DFT results

GFN1-xTB (tight binding) predicts that Mo3S4Se4Sn (Pmm2) (biaxially strained by -2.25% in the (010) plane) (remark: doubtful: it relaxed to a cell whose proportions differ from the given one's by over 8%) has a cell volume per atom of 18.4 Å3/atom.

r²SCAN gives B3InSb4 (R3m) a cell volume per atom of 22.5 Å3/atom.